Calculated properties

crystal  symmetry  case  functional  remark  result
ThCl4  I41/amd  Cl vacancy  DD-RSH-CAM  further charges may be stable  transition level above valence band (+1/0) 5.72 eV; transition level below conduction band (+1/0) 1.05 eV
wurtzite-kesterite Ag2ZnSiS4  -  nitrogen-on-sulfur substitution, 2a site at (0.61, 0.13, 0.01)  r2SCAN with HSE06 band edges  further charges may be stable  transition level above valence band (+2/-1) 0.18 eV; transition level below conduction band (+2/-1) 2.77 eV
cubic Zn3BeTe4  P-43m  tellurium vacancy  r2SCAN+rVV10 with HSE06 band edges  further charges may be stable  transition level above valence band (+2/0) 0.80 eV; transition level below conduction band (+2/0) 1.98 eV; transition level above valence band (0/-2) 1.58 eV; transition level below conduction band (0/-2) 1.20 eV
monoclinic AsP  C2/m  germanium-on-phosphorus substitution  r2SCAN+rVV10 with HSE06 band edges  further charges may be stable  transition level above valence band (+1/0) 0.07 eV; transition level below conduction band (+1/0) 0.20 eV
4H-SiC  P63mc  Ni on C's site, site 2a at 0 0 0.19  r2SCAN with HSE06 band edges  -  transition level above valence band (+2/+1) 1.53 eV; transition level below conduction band (+2/+1) 1.61 eV; transition level above valence band (+1/0) 2.04 eV; transition level below conduction band (+1/0) 1.10 eV; transition level above valence band (0/-1) 2.81 eV; transition level below conduction band (0/-1) 0.33 eV
zinc-blende GaN  F-43m  N vacancy  HSE  -  transition level above valence band (+3/+2) 0.25 eV; transition level below conduction band (+3/+2) 2.75 eV; transition level above valence band (+2/+1) 0.36 eV; transition level below conduction band (+2/+1) 2.65 eV; transition level above valence band (+1/0) 2.98 eV; transition level below conduction band (+1/0) 0.03 eV
Mg2GaPN4  Pmn21  Zn on Ga's site  HSE  further charges may be stable  transition level above valence band (0/-1) 0.59 eV; transition level below conduction band (0/-1) 3.45 eV
sinoite (Si2N2O)  -  defect pair of a phosphorus-on-silicon substitution and the hydrogen interstitial  PBE0  P_Si–H_i(+2) is lower with its parts further apart  transition level above valence band (+2/0) 3.00 eV
tetragonal AgGaS2  -  sulfur self-interstitial  DD-RSH-CAM  -  transition level above valence band (+1/0) 0.70 eV; transition level below conduction band (+1/0) 2.10 eV
monoclinic Li3NbO4  P2/c  oxygen vacancy, 4g (0.26, 0.14, 0.02)  DD-RSH-CAM  -  transition level above valence band (+2/+1) 4.81 eV; transition level below conduction band (+2/+1) 2.23 eV
monoclinic AsSF  P2_1/m  sulfur self-interstitial  r2SCAN+rVV10 with HSE06 band edges  further charges may be stable  transition level above valence band (+2/0) 0.11 eV; transition level below conduction band (+2/0) 3.33 eV; transition level above valence band (0/-2) 2.52 eV; transition level below conduction band (0/-2) 0.93 eV
tetragonal CsLiHgTe2  I-4m2  hydrogen interstitial  r2SCAN+rVV10 with HSE06 band edges  -  transition level above valence band (+1/-1) 1.32 eV; transition level below conduction band (+1/-1) 0.18 eV